DFT results

crystal	space group	case	method	remark	result
Ca2HfNb3Ir4	C222, no. 21	at 4 GPa	r²SCAN	-	distance from Hf to its farthest first-shell neighbor 2.627 angstrom; volumetric strain -2.446 %
HfRh5	Cmmm, no. 65	-	r²SCAN	-	distance from Hf to its farthest first-shell neighbor 2.792 angstrom
Sr3Ca3HfO8	C2/m, no. 12	[001] axis strained uniaxially by +2%	HSE06	-	distance from Hf to its farthest first-shell neighbor 2.128 angstrom; average transverse strain -0.444 %
ordered Hf0.5Ti0.5TaO4	P2/m, no. 10	at 5 GPa	r²SCAN	-	distance from Hf to its farthest first-shell neighbor 2.073 angstrom; volumetric strain -2.124 %
ordered Hf0.75Zr0.25PdGe	Cm, no. 8	[100] axis strained uniaxially by +0.5%	r²SCAN	-	distance from Hf to its farthest first-shell neighbor 3.339 angstrom; average transverse strain -0.126 %
HfAlGe	Cmcm, no. 63	+1.5% biaxial strain parallel to (001)	r²SCAN	-	distance from Hf to its farthest first-shell neighbor 3.337 angstrom; out-of-plane strain ε_⊥ for the (001) orientation -1.301 %
ordered Hf0.5Zr0.5S1.25Te0.75	Pm, no. 6	[001] axis strained uniaxially by -3.6%	r²SCAN+D3(BJ)	-	distance from Hf to its farthest first-shell neighbor 2.867 angstrom; average transverse strain 0.863 %
ZrSi2-type hafnium digermanide	-	[001] axis strained uniaxially by +1%	r²SCAN	-	distance from Hf to its farthest first-shell neighbor 3.114 angstrom; average transverse strain -0.321 %
HfZrSe10	Amm2	-2.4% biaxial strain in the (001) plane	r²SCAN+D3(BJ)	-	distance from Hf to its farthest first-shell neighbor 2.716 angstrom; out-of-plane strain ε_⊥ for the (001) orientation 0.811 %
Hf2Te	C2/m, no. 12	+3% biaxial strain parallel to (001)	r²SCAN	-	distance from Hf to its farthest first-shell neighbor 3.864 angstrom; out-of-plane strain ε_⊥ for the (001) orientation -2.129 %
HfZrSeO5	Pm	-1% uniaxial strain along [010]	HSE06+D3	-	distance from Hf to its farthest first-shell neighbor 2.196 angstrom; average transverse strain 0.327 %
HfZr2Rh3	Immm, no. 71	-1% biaxial strain parallel to (001)	r²SCAN	-	distance from Hf to its farthest first-shell neighbor 2.705 angstrom; out-of-plane strain ε_⊥ for the (001) orientation 0.988 %
ordered Hf0.75Ti0.25TaSi	Amm2, no. 38	[010] axis strained uniaxially by -2%	r²SCAN	-	distance from Hf to its farthest first-shell neighbor 2.770 angstrom; average transverse strain 0.279 %
Ca4HfPtO8	P2/m	-4.5% biaxial strain in the (010) plane	r²SCAN	-	distance from Hf to its farthest first-shell neighbor 2.120 angstrom; out-of-plane strain ε_⊥ for the (010) orientation 2.653 %
HfNb3In2	P1, no. 1	-2% biaxial strain parallel to (001)	r²SCAN	-	distance from Hf to its farthest first-shell neighbor 3.618 angstrom; out-of-plane strain ε_⊥ for the (001) orientation 1.833 %
Cu2MnHfS4	I-42m, no. 121	+1% biaxial strain parallel to (010)	HSE06	-	distance from Hf to its farthest first-shell neighbor 2.411 angstrom; out-of-plane strain ε_⊥ for the (010) orientation -0.949 %
HfMo3N4	C2/m, no. 12	[001] axis strained uniaxially by -2%	r²SCAN	-	distance from Hf to its farthest first-shell neighbor 2.240 angstrom; average transverse strain 0.454 %
Hf2STe3	C2/m	-	r²SCAN+D3(BJ)	doubtful: the result may have an error that comes from the set-up or the analysis	distance from Hf to its farthest first-shell neighbor 2.914 angstrom
HfTiMo2Si4	Pmm2	at 6 GPa	r²SCAN	-	distance from Hf to its farthest first-shell neighbor 3.141 angstrom; volumetric strain -3.458 %
Rb2Ag2HfTe4	C2/m, no. 12	+1% biaxial strain parallel to (001)	r²SCAN	-	distance from Hf to its farthest first-shell neighbor 2.971 angstrom; out-of-plane strain ε_⊥ for the (001) orientation -0.769 %
Nb3HfO8	Pmmm, no. 47	[100] axis strained uniaxially by +1%	r²SCAN	-	distance from Hf to its farthest first-shell neighbor 2.067 angstrom; average transverse strain -0.342 %